DFT results

formula; space group; case; theory; remark; result
a-Al2O3/a-InGaZnO4 stack; -; "O atom (bonded to 3 Al at 1.76 to 1.86 Å; 3.8 Å from the defect's centre; 4.6 Å into the amorphous Al2O3 from the interface) at an O vacancy with added 2 F (charge 0; 2.3 Å into the amorphous Al2O3 from the interface) in a stack"; r²SCAN ΔSCF on HSE06 geometries; "atoms' shifts narrowly missed their lab check; one small model of the interface"; O 1s BE shift vs. the same atom without the defect -0.32 eV
α-Al2O3; R-3c; Ge on Al's site next to a vacancy of O, net spin 0 μB at charge +1 and 1 μB at charge 0; HISS; such values missed their lab check; "Eem for electron capture at q = +1 (vertical, if radiative) 1.51 eV; vertical optical ionization energy, electron to the conduction band, initial charge state 0 4.40 eV; Eem for hole capture at q = 0 (vertical, if radiative) 5.04 eV; vertical excitation energy from the VBM to the defect level, initial charge state +1 7.94 eV"
ordered GeSe0.75S0.25; P-1; Au_{i} defect, atomically ordered alloy, growth limit most favourable to defect formation, gold chemical potential of 0 eV measured from the element; r²SCAN+rVV10 with HSE06 band edges; "a lower state may be missing; not checked against measurements"; "E_form at the VBM (q = +3) 0.95 eV; E_form at the VBM (q = +1) 0.62 eV; energy of defect formation with the Fermi level at the gap centre 1.35 eV"
gallium monophosphide; -; Cr_{Ga} defect, charge 0, spin 3/2, about C3v symmetry, nucleus: P with 3 Ga at 2.35 Å and 1 Cr at 2.38 Å, 2.38 Å from the atom with the most spin; DFT-HSE06; the isotropic part lacks core polarization; "isotropic ³¹P hyperfine coupling constant -10.4 MHz; anisotropic part of the ³¹P hyperfine tensor, (A∥ − a_iso)/2 1.70 MHz"
the reaction Al(CH3)3(g) + RuO4(g) → RuAl(s) + 3 CO(g) + 9/2 H2(g) + 1/2 O2(g); -; -; r²SCAN+rVV10//rev-vdW-DF2; this method missed its lab check, putting depositions too far uphill; "E_elec(products) − E_elec(reactants) 0.93 eV; Gibbs reaction energy at 200 °C, all gases at 1 bar each -3.45 eV; Gibbs reaction energy at 300 °C, all gases at 1 bar each -4.18 eV; Gibbs reaction energy at 400 °C, all gases at 1 bar each -4.92 eV"
tetragonal strontium titanium trioxide; I4/mcm; H_{i}–Mg_{Ti} complex, charge -1, atom: Sr with 1 H at 2.43 Å and 12 O at 2.57 to 3.00 Å, 2.4 Å from the defect; DFT-r2SCAN; -; "QTAIM atomic charge of Sr in the ground state 1.61 e; Sr Bader charge variation ΔQ with respect to the perfect lattice -0.02 e"
gas-phase ion-pair formation e⁻ + ScCl2(NMe2) → ScCl2⁻ + NMe2⁺ (rearranged) + e⁻; -; -; r²SCAN-D4//ωB97X-D3(BJ); not checked against measurements; minimum energy thermochemically required for the reaction at 0 K 8.37 eV
isolated Au(ads) at step B (triangular microfacet) of Ti(0001); -; -; DFT-PBEsol; the same calculation in r2SCAN+rVV10 missed its lab check on barriers; "upper-terrace diffusion barrier (hopping) 0.083 eV; activation energy for adatom hopping along the foot of the step 0.187 eV; descent saddle-point energy for the hop mechanism, relative to the upper-edge adsorption site 0.809 eV; ΔEES for the hopping mechanism, ETS(descent) − ETS(terrace) 0.808 eV; descent saddle-point energy for the exchange mechanism, relative to the upper-edge adsorption site 0.263 eV; Schwoebel barrier for exchange at the step edge (descent saddle less terrace saddle) 0.262 eV"
adsorbed Nb(CH3)3Cl2 on Si-terminated NbSi2(10-12) carrying 5.2 pre-adsorbed I per nm²; -; surface cell area 1.53 nm²; rev-vdW-DF2; "this method missed its lab check on clean surfaces; it binds differently on the clean surface"; adsorption energy relative to that on the clean surface (positive = destabilized) 1.07 eV
gas-phase dissociative ionization e⁻ + RhCp(CO)(NCMe) → RhCp(NCMe)⁺ (rearranged) + CO + 2 e⁻; -; NCMe: acetonitrile; PBE0-D3(BJ)//ωB97X-D3(BJ); not checked against measurements; minimum energy thermochemically required for the reaction at 0 K 7.85 eV
a-In–Ga–Zn–O with cation ratio In:Ga:Zn = 1:1:2; -; "O atom (bonded to 1 Ga and 3 Zn; 2.86 Å from the defect) at interstitial H (charge -1; as a hydroxyl; nearest metals Ga at 2.3 Å, Zn at 2.4 Å, In at 3.0 Å, Ga at 3.1 Å and In at 3.1 Å)"; LAK on r²SCAN geometries; "such values missed their lab check; a learned potential made the glass; it may ionize in a larger cell; metals trap two of the electrons, and in HSE06 such forms are almost never as stable as charge +1"; oxygen-17 quadrupolar coupling C_Q -2.67 MHz
Sc/P co-doped tetragonal HfO2 (P42/nmc) with 6.25% Sc and 6.25% P on the cation sites; -; zero external stress, random alloy modelled by one Hf28Sc2P2O64 SQS; r²SCAN+rVV10; the tetragonal cell is distorted, and is tetragonal only on average; "effective number of nearest neighbors of O 3.0; average bond length of O 2.050 angstrom"